DFT results

With r²SCAN+rVV10, we obtain for NiHfS2 in P3m1 a formation enthalpy of -1.3 eV/atom.
Calculations on SrHg2 in Imma with r2SCAN yield a formation enthalpy of -0.6 eV/atom.
Calculations on Li2MgI4 in Pmn2_1 with r²SCAN+rVV10 yield a formation enthalpy of -1.3 eV/atom.
With r2SCAN, we obtain for LuRuCH in Pmmm a formation enthalpy of -0.4 eV/atom.